an O vacancy near the interface of orthorhombic HfO2(100) on amorphous SiO2, 5.8 Å into the orthorhombic HfO2 from interface 1, total charge +1, reaction: H in the O vacancy → the vacancy + H on a nearby anion | r2SCAN (remark: one path at one site in one model; the end is hardly a minimum; not checked against measurements) | reverse energy barrier: 0.02 eV | energy of the final state relative to the initial state: 2.93 eV
O vacancy near the interface of SiO2 on polar 4H-SiC surfaces, 3.5 Å into the amorphous SiO2 from interface 1, the Si face, (0001), of 4H-SiC against SiO2, total charge 0, reaction: Si-Si + a free H atom → Si• + H-Si, or a bridge of H | r2SCAN+rVV10 (remark: one path at one site in one model; the products have a lower arrangement; not checked against measurements) | reverse energy barrier: 1.99 eV
Si(111), with one H on each top Si atom, etch step (*Si)SiF3 + HF(g) + HF(g) → *SiH + HF(g) + SiF4(g) (HF breaking the last Si-Si back bond, with a second HF as the proton's relay; once the site has reacted with 2 HF), 1.15 nm² cell | ωB97M-V//r2SCAN+rVV10 with a CCSD(T) cluster correction (remark: r2SCAN+rVV10 missed its lab check on barriers; the relay never takes the proton) | energy barrier of the back reaction from the adsorbed products: 3.68 eV
As• site back-bonded to two Ga and one As, near the interface of Al2O3 grown on As-terminated GaAs(001), 1.6 Å into the GaAs from interface 2, the lower As-terminated (001) face of GaAs against Al2O3, total charge +1, reaction: As-H + H in a bond of the channel → bare As + H2 | r2SCAN (remark: one path at one site in one model; a route with other bond changes is lower; the bonds that change differ from those named; an end point may not be fully relaxed; the path dips below its end; not checked against measurements) | reverse energy barrier: 0.65 eV
a Si dangling bond (backed by two Si and one O) near the interface of SiO2 on Si(001) (model 3), 0.7 Å into the Si from interface 2, total charge 0, reaction: Si-H + H′2 → Si-H′ + HH′ | r2SCAN+rVV10 (remark: one path at one site in one model; the products have a lower arrangement; the same calculation in HSE06 missed its lab check) | reverse energy barrier: 1.33 eV | energy of the final state relative to the initial state: 0.13 eV
monolayer MoS2, with one top S in 16 missing, reaction ZnEt2 → ZnEt* + Et* (dissociative adsorption), 1.40 nm² cell | RPBE//r2SCAN+rVV10 (remark: r2SCAN+rVV10 missed its lab check on barriers; a structure isn't fully relaxed) | barrier for the reverse reaction: -0.03 eV
β-Si3N4(0001) with 6.0 NH2 and 6.0 NH per nm², etch step (*N)GeF3 + HF(g) → *NH + GeF4(g) (HF breaking the last Ge-N back bond; once the site has reacted with 2 HF; Ge in place of the reacting Si atom; the site also has a dative bond to *NH; the site also has a dative bond to *NH2), 1.50 nm² cell | HSE06-D3(BJ)//r2SCAN+rVV10 with a ωB97M-V cluster correction (remark: r2SCAN+rVV10 missed its lab check on barriers; a higher saddle may lie on the way; other bonds change too; the by-product is still bonded; the reference surface relaxed to a lower form) | energy barrier for the back reaction from the adsorbed product complex: 1.89 eV
bare Ta(110), reaction SiH2Cl* → SiH2* + Cl* (further dissociation; following SiH2Cl2 → SiH2Cl* + Cl*; the grafted Si is bonded to three Ta of the surface), 1.23 nm² cell | rev-vdW-DF2//r2SCAN+rVV10 (remark: not checked against measurements) | barrier for the reverse reaction: 1.56 eV
germanium (100) surface in the 2×1 reconstruction with one fluorine atom at each end of every dimer, etch step (*Ge)GeF3 + HCl(g) → *GeH + GeClF3(g) (HCl breaking the last Ge-Ge back bond; once the site has reacted with 2 F2), cell area 1.28 nm² | RPBE//r2SCAN+rVV10 (remark: r2SCAN+rVV10 missed its lab check on barriers; may include the relief of strain in an etched pit; other bonds change too) | energy barrier for the back reaction from the adsorbed product complex: 1.29 eV
O vacancy near the interface of a-HfO2 on ML MoS2, 6.1 Å into the amorphous HfO2 from interface 1, total charge +2, reaction: H in the O vacancy + H on a nearby anion → the vacancy + H2 | HISS (remark: one path at one site in one model; the products have a lower arrangement; not checked against measurements) | reverse energy barrier: 0.12 eV
regular Al-O bond near the interface of Al2SiO5 on GaN(0001), 1.1 Å into the amorphous Al2SiO5 from interface 2, the N face, (000-1), of GaN against Al2SiO5, total charge 0, reaction: Al-O + H2 → Al-H + H-O | r2SCAN+rVV10 (remark: one path at one site in one model; the bonds that change differ from those named; the products have a lower arrangement; not checked against measurements) | reverse energy barrier: 0.65 eV | energy of the final state relative to the initial state: 0.63 eV
hydroxylated m-HfO2(-111) surface with 2.3 nm⁻² terminal and 2.3 nm⁻² bridging OH, reaction O-BCl2* + H2O → O-BCl(OH)* + HCl (co-reactant's ligand exchange; following O-H* + BCl3 → O-BCl2* + HCl; the grafted B is bonded to two O of the surface), cell area 1.31 nm² | rev-vdW-DF2//r2SCAN+rVV10 (remark: r2SCAN+rVV10 missed its lab check on barriers; other bonds change too; the barrier may be largely the molecule's release from another site; the reference surface relaxed to a lower form) | back-reaction barrier from the surface-bound products: 0.62 eV
O vacancy near the SiO2/Si0.75Ge0.25(001) interface, with Si0.75Ge0.25 strained to Si, 5.7 Å into the amorphous SiO2 from interface 1, total charge +1, reaction: Si-H-Si → Si-Si + H on a nearby anion | r2SCAN (remark: one path at one site in one model; the products have a lower arrangement; not checked against measurements) | reverse energy barrier: 1.42 eV | energy of the final state relative to the initial state: 1.04 eV
normal Si-Si bond near the SiO2/Si0.25Ge0.75(001) interface (relaxed Si0.25Ge0.75), 0.7 Å into the Si0.25Ge0.75 from interface 2, total charge 0, reaction: Si-Si + NH3 → Si-NH2 + H-Si | r2SCAN+rVV10 (remark: one path at one site in one model; an end point may not be fully relaxed; not checked against measurements) | reverse energy barrier: 2.10 eV
clean AlN(0001) 2x2, Al adatom model, reaction AlCl3(g) → AlCl2* + Cl* (dissociative adsorption; AlCl2 goes to the Al adatom and Cl to the Al rest atom) at an adatom and the nearest rest atom (bare Al and bare Al), 1.00 nm² supercell | rev-vdW-DF2//r2SCAN+rVV10 (remark: r2SCAN+rVV10 missed its lab check on barriers; a barrierless path may exist; a lower path may exist; one fragment hasn't reached its own site; other bonds change too; the saddle may be that of another motion) | barrier for the reverse reaction: 0.62 eV
near-interface Si dangling bond (back bonds: 2 Si, 1 O) in HfO2 on Si(001), 0.4 Å into the Si from interface 1, the upper (001) face of Si against HfO2, total charge 0, reaction: Si• + HCl → Si-Cl + H | RPBE (remark: one path at one site in one model; the released atom ends up bonded, not free; a doubtful saddle; no saddle lies above both ends; more than one step, with one saddle converged; the path dips below its end; the products have a lower arrangement; not checked against measurements) | reverse energy barrier: 0.67 eV
a Ge dangling bond (backed by two Si and one Ge) near the interface of SiO2 on relaxed Si0.5Ge0.5(001), 0.9 Å into the Si0.5Ge0.5 from interface 1, total charge 0, reaction: Ge-H → H in one of that atom's back bonds | HISS (remark: one path at one site in one model; the products have a lower arrangement; the same calculation in HSE06 missed its lab check) | reverse energy barrier: 0.22 eV | energy of the final state relative to the initial state: 1.59 eV
clean α-Al2O3(0001), ligand transfer O* + COCl2 → O-COCl* + Cl*, which hands Cl to a top Al atom (originally bonded to 3 O), 1.37 nm² supercell | RPBE//r2SCAN+rVV10 (remark: not checked against measurements; includes a rearrangement of the surface; the barrier may be largely the molecule's release from another site) | reverse activation barrier, E_a,rev: 2.53 eV
bare α-quartz SiO2(0001), closed by siloxane bridges, reaction Sn(NMe2)4 → Sn(NMe2)3* + NMe2* (dissociative adsorption), 1.44 nm² supercell | rev-vdW-DF2//r2SCAN+rVV10 (remark: r2SCAN+rVV10 missed its lab check on barriers; another bond may react more easily; may be largely strain) | barrier for the reverse reaction: 0.03 eV
an As dangling bond (backed by one As, one Ga and one In) near the interface of Al2O3 on As-terminated In0.5Ga0.5As(001), 1.4 Å into the In0.5Ga0.5As from interface 2, the lower As-terminated (001) face of In0.5Ga0.5As against Al2O3, total charge 0, reaction: As-H + H′2 → As-H′ + HH′ | HSE06 (remark: one path at one site in one model; an end point may not be fully relaxed; more than one step, with one saddle converged; not checked against measurements) | reverse energy barrier: 0.88 eV
adsorbate-free MgO(100), etch step SF4(g) → F (on 1 Mg) + SF3 (on 2 Mg and 1 O), with the surface's Mg-O parted (SF4 breaking its S-F bond), cell area 1.41 nm² | HSE06-D3(BJ)//r2SCAN+rVV10 (remark: not checked against measurements; a barrierless path may exist; the path starts from an adduct; the saddle covers only a later part of the step; the saddle covers only part of the step) | reverse activation barrier: 0.17 eV
pristine (111) facet of bixbyite-phase In2O3, etch step *OH + *OH → *O + H2O(g) (H2O forming from OH and a neighbouring OH; once the site has reacted with 2 HCl), cell area 1.78 nm² | rev-vdW-DF2//r2SCAN+rVV10 (remark: not checked against measurements; the initial surface may have a lower form; the product is barely a minimum) | energy barrier for the back reaction from the adsorbed product complex: 0.02 eV
clean (010)-oriented β-Ga2O3 surface, etch step PF3(g) → F (on 2 Ga) + PF2 (on 1 Ga and 1 O), with the surface's Ga-O parted (PF3 breaking its P-F bond), cell area 1.37 nm² | rev-vdW-DF2//r2SCAN+rVV10 (remark: not checked against measurements; the path starts from an adduct; the saddle covers only a later part of the step; the saddle covers only part of the step; the surface is metastable, as it has a lower form) | reverse activation barrier: 1.78 eV
hydroxylated rutile SnO2(110), with 4.7 terminal OH and 4.7 bridging OH per nm², reaction O-Sn(tBu)(NMe2)2* + H2O → O-Sn(tBu)(NMe2)(OH)* + HNMe2 (co-reactant's ligand exchange; following O-H* + Sn(tBu)(NMe2)3 → O-Sn(tBu)(NMe2)2* + HNMe2; the grafted Sn is bonded to one O of the surface), 1.29 nm² cell | HSE06-D3(BJ)//r2SCAN+rVV10 (remark: r2SCAN+rVV10 missed its lab check on barriers; a lower path may exist; other bonds change too; sensitive to the slab's thickness) | reverse barrier height with respect to the products in their adsorbed state: 0.62 eV | E_a,overall incl. desorption (largest energy increase from any state to a later one): 0.67 eV